DFT results

Y2Zn2Pb intermetallic (P4/mbm) by r²SCAN -> enthalpy of formation -0.52 eV atom⁻¹
MgCd4Zn3Se8 (P3m1), on the lattice of MgCd4Zn3S8 by CAM-B3LYP -> calculated lowest direct band-gap energy E_dir 4.662 eV
InAl4NSb4 (I-4), at 1 GPa by HSE -> cell parameter a 9.133 Å, c-axis length 5.808 Å, density ρ 4.962 g cm⁻³, mean NN distance 2.312 Å, average distance from the N site to its 4 nearest neighbors 1.943 Å
Ga4Al2N5P (Cm), at 4 GPa by HSE -> calculated band gap E_g 1.11 eV
arsenic monoselenide (AsSe) (P63/mmc), at 4.5 gigapascals by HSE06+D3(BJ) -> calculated band gap E_g 0.00 eV [measured: AsSe (amorphous) at ambient pressure: optical gap = 1.55 eV (298 K, photon energy where absorption coefficient is about 8 cm-1, optical transmission)]
FeCo4Ni3 (Pmm2) by BLYP (remark: doubtful: it includes the strain energy of another functional's geometry) -> enthalpy of formation 0.05 eV atom⁻¹
InGa6P4As3 (R3m) by r²SCAN -> enthalpy of formation -0.46 eV atom⁻¹
IrRhNi4Al6 intermetallic (I4mm) by GGA-PBEsol -> lowest optical phonon frequency at Γ (imaginary shown as negative) 114.8 cm^-1
L12 Fe3Ga (Pm-3m) by HISS (remark: doubtful: the cells may be in different spin or electronic states, so their differences needn't come from the stated change) -> magnetic moment 1.98 Bohr magnetons per atom
LiAu2Al intermetallic (Fm-3m) by GGA-PBEsol -> second-order elastic constant C44 65.09 GPa, Poisson's ratio from the Hill-averaged bulk and shear moduli 0.343, longitudinal wave velocity of the polycrystalline aggregate 3.738 km/s, aggregate shear-wave velocity V_S 1.826 km/s, Debye temperature (elastic) 246.9 K
Ag2Ir5 (I4/mmm) by PET-OMat-S (machine-learned potential) -> V/N 15.4 A^3/atom
Pd5Au (P4/mmm) by HSE03 -> D(E) averaged from about 0.2 eV below to about 0.2 eV above E_F 1.179 states/eV per atom